Calculated properties

FeSc2Mg (space group P4/mmm) (+1% biaxial strain in the (001) plane) was studied in HSE12, where its energy relative to the unstrained cell equals 1.983 meV/atom and its mean in-plane stress, positive in tension equals 1.669 GPa.

ZrS (space group P4/nmm) (-2% uniaxial strain along [100]) was studied in MACE-MPA-0 (machine-learned potential), where its energy relative to the unstrained cell equals 3.090 meV/atom and its uniaxial stress, positive in tension equals -2.728 GPa.

ZrRuSi (space group Pnma) (+1.2% uniaxial strain along [001]) was studied in SevenNet-0 (machine-learned potential), where its energy relative to the unstrained cell equals 0.626 meV/atom and its uniaxial stress, positive in tension equals 1.003 GPa.

CuAlCo5 (space group I4mm) (-0.8% biaxial strain in the (001) plane) was studied in MACE-MPA-0 (machine-learned potential), where its energy relative to the unstrained cell equals 0.332 meV/atom and its mean in-plane stress, positive in tension equals -0.611 GPa.